Q: What does DFT-PBEsol give for anatase TiO2 co-doped with 1 V on Ti and 1 N on O sites per 8 formula units (minimum-energy arrangement among those tried, cell and ions relaxed to zero stress, Cm, a ≤ b along the undistorted anatase axes, single-domain state, fixed cell, 0 K) (remark: the same calculation in r2SCAN+rVV10 missed its lab check)?
A: The dielectric constant along b between fields of ±1 MV/cm is 59.3, the induced polarization along b at 1 MV/cm (stiffer sense) is 5.06 μC/cm2, the stored energy density U under an electric field of 1 MV/cm in the less polarizable sense along b is 2.47 J/cm³, the ΔPb from 0 to 1 MV/cm (E ∥ b, softer sense) is 5.27 μC/cm2 and the stored energy density ∫E dP from 0 to 1 MV/cm along b, on the softer side of the P–E curve is 2.61 J/cm³.

Task: estimate the DFT-PBEsol result for SnO2 crystallized in the anatase phase (stress-free, space group I41/amd, the ideal anatase cell's axes a ≤ b, single domain at 0 K and fixed strain) (remark: the same calculation in r2SCAN+rVV10 missed its lab check).
Answer: dielectric constant along b between fields of ±1 MV/cm 10.4, induced polarization ΔP along b at E = 1 MV/cm 0.83 μC/cm2 and energy-storage density W at E = 1 MV/cm (E ∥ b) 0.42 J/cm³

Task: estimate the DFT (LDA) result for Zr-substituted rutile TiO2 (1 Zr_Ti per 8-f.u. cell) ((110) film clamped to the lattice of RuO2, space group C2, the ideal rutile cell's axes a ≤ b, single domain at 0 K and fixed strain) (remark: the same calculation in r2SCAN+rVV10 missed its lab check; functionals give different space groups; for one orientation of the dopants; the field probably drives it into or near another form; the cell is polar, so this may be a frozen ferroelectric's response; undoped rutile TiO2 comes out much too soft).
Answer: effective dielectric constant perpendicular to the film plane over a ±1 MV/cm field range 212, out-of-plane induced polarization at 1 MV/cm (stiffer sense) 13.17 μC/cm2 and out-of-plane energy storage density at 1 MV/cm (stiffer polarity) 6.21 J/cm³

Task: estimate the DFT (LDA) result for perovskite-phase SrTiO3 with Ca occupying 4 of the Sr sites in 8 formula units (one quasi-random cell, (110) film at -2% biaxial strain, space group Pm, pseudocubic axes a ≤ b, single domain at 0 K and fixed strain) (remark: the same calculation in r2SCAN+rVV10 missed its lab check; the perovskite cell's tilts and polarity may come from its cation order; for one orientation of the dopants; the cell is polar, so this may be a frozen ferroelectric's response; omits the quantum motion that keeps real SrTiO3 non-polar).
Answer: effective dielectric constant perpendicular to the film plane over a ±1 MV/cm field range 106, out-of-plane induced polarization at 1 MV/cm (stiffer sense) 8.31 μC/cm2 and out-of-plane energy storage density at 1 MV/cm (stiffer polarity) 3.93 J/cm³

Task: estimate the r2SCAN+rVV10 with PBEsol's Born charges and ε∞ result for perovskite-type SrTiO3 co-doped on the Ti sublattice with 1 Al and 1 Ta per 8 formula units (most favorable arrangement found, cell and ions relaxed, space group Pm, pseudo-cubic axes with a ≤ b ≤ c, monodomain fixed-strain response at 0 K) (remark: this method missed its lab check; the cell is polar, so this may be a frozen ferroelectric's response; omits the quantum motion that keeps real SrTiO3 non-polar).
Answer: relative permittivity εr in the c direction from the D–E chord between ±1 MV/cm 147, electric-field-induced polarisation in the c direction at 1 MV/cm 12.95 μC/cm2 and dielectric energy density at an applied field of 1 MV/cm in the c direction 4.76 J/cm³

Task: estimate the DFT (LDA) result for perovskite-phase SrTiO3 with Ba occupying 4 of the Sr sites in 8 formula units (one quasi-random cell, (001) film at -3% biaxial strain, space group P42mc, pseudocubic axes a ≤ b, single domain at 0 K and fixed strain) (remark: the same calculation in r2SCAN+rVV10 missed its lab check; for one orientation of the dopants; the cell is polar, so this may be a frozen ferroelectric's response; omits the quantum motion that keeps real SrTiO3 non-polar).
Answer: effective dielectric constant perpendicular to the film plane over a ±1 MV/cm field range 26.7, out-of-plane induced polarization at 1 MV/cm (stiffer sense) 2.18 μC/cm2 and out-of-plane energy storage density at 1 MV/cm (stiffer polarity) 1.08 J/cm³

Q: What does DFT-PBEsol give for an anatase-type TiO2–HfO2 superlattice with (001) stacking (1 and 1 cation planes in turn, stress-free, space group C2, the ideal anatase cell's axes a ≤ b, single domain at 0 K and fixed strain) (remark: the same calculation in r2SCAN+rVV10 missed its lab check; the cell is polar, so this may be a frozen ferroelectric's response)?
A: The relative permittivity perpendicular to the layers, evaluated between ±1 MV/cm is 23.6, the change in cross-plane polarization from 0 to 1 MV/cm is 2.00 μC/cm2 and the energy storage density at 1 MV/cm perpendicular to the layers is 1.00 J/cm³.

Task: estimate the DFT-PBEsol result for Ga-substituted rutile TiO2 (8-f.u. supercell, 2 Ga_Ti, 1 oxygen vacancy) (lowest-energy configuration found, (110) film under 0% biaxial strain, space group P1, ideal rutile axes with a ≤ b, single domain, constant strain, 0 K) (remark: the same calculation in r2SCAN+rVV10 missed its lab check; functionals disagree on whether it's polar; for one orientation of the dopants; the cell is polar, so this may be a frozen ferroelectric's response; undoped rutile TiO2 comes out much too soft).
Answer: effective dielectric constant perpendicular to the film plane over a ±1 MV/cm field range 102, out-of-plane induced polarization at 1 MV/cm (stiffer sense) 7.18 μC/cm2 and out-of-plane energy storage density at 1 MV/cm (stiffer polarity) 3.34 J/cm³